Calculations on BaHgO2 (R-3m) with DFT (r2SCAN) yield a splitting of the top two valence bands of 0.00 eV.
Calculations on Ba<sub>12</sub>Cl<sub>5</sub>F<sub>19</sub> (P-62m) with DFT (r2SCAN) yield a splitting of the top two valence bands of 0.00 eV.
Calculations on BaGa<sub>2</sub>O<sub>4</sub> (barium gallate) (C2) with DFT (r2SCAN) yield a splitting of the top two valence bands of 0.01 eV.
With r2SCAN+rVV10, we obtain for Ga<sub>2</sub>S<sub>3</sub> (gallium(III) sulfide) (I4<sub>1</sub>md) a splitting of the top two valence bands of 0.00 eV.
Calculations on TlK<sub>5</sub>F<sub>8</sub> (I-4) with DFT (r2SCAN) yield a splitting of the top two valence bands of 0.00 eV.
Calculations on C<sub>28</sub>H<sub>20</sub>N<sub>4</sub>O<sub>10</sub> (P-1) with r2SCAN+rVV10 yield a splitting of the top two valence bands of 0.04 eV.
With DFT (r2SCAN), we obtain for VAgCl<sub>6</sub> (R-3) a splitting of the top two valence bands of 0.12 eV.
Calculations on Sn<sub>2</sub>Pt<sub>2</sub>NbSc (Pmn2<sub>1</sub>) with DFT (r2SCAN) yield a splitting of the top two valence bands of 0.19 eV.
Calculations on Cd<sub>2</sub>HgSe<sub>2</sub>S (Cmc2<sub>1</sub>) with r2SCAN+rVV10 yield a splitting of the top two valence bands of 0.00 eV.
With r2SCAN+rVV10, we obtain for CsPbHoCl6 (P312) a splitting of the top two valence bands of 0.75 eV.
Calculations on TaCsS<sub>3</sub> (Pnma) with r2SCAN+rVV10 yield a splitting of the top two valence bands of 0.00 eV.
Calculations on HgRbFrF<sub>4</sub> (I4mm) with DFT (r2SCAN) yield a splitting of the top two valence bands of 0.07 eV.
With DFT (r2SCAN), we obtain for Y<sub>2</sub>CaS<sub>4</sub> (Pnma) a splitting of the top two valence bands of 0.00 eV.
Calculations on SnMgPb<sub>2</sub>Cl<sub>8</sub> (P2/m) with r2SCAN+rVV10 yield a splitting of the top two valence bands of 0.77 eV.
Calculations on Pa<sub>2</sub>PbNa<sub>2</sub>O<sub>7</sub> (Imm2) with DFT (r2SCAN) yield a splitting of the top two valence bands of 0.00 eV.
With DFT (r2SCAN), we obtain for LiAgC2 (P-6m2) a splitting of the top two valence bands of 2.00 eV.